DFT results

Crystal & Space group & Theory & Bulk elastic modulus [GPa] \\
\hline
Sc3CoSb2 & Pnma & r²SCAN & 82 \\
Ti16N17 & P-6m2 & r2SCAN+rVV10 & 297 \\
NiPtAl & P-62m & r²SCAN & 209 \\
TaSbO4F2 & P-1 & r²SCAN & 42 \\